Computed values

With ωB97M(2)//PBE0-D3(BJ), we obtain for the gas-phase reaction MoCl5(OH) → MoCl5 + OH (remark: not checked against measurements) a bond-breaking enthalpy at 298 K of 203.1 kJ mol⁻¹.

With ωB97M(2)//PBE0-D3(BJ), we obtain for the gas-phase reaction ZnHMe → ZnMe + H a bond-breaking enthalpy at 298 K of 335.3 kJ mol⁻¹.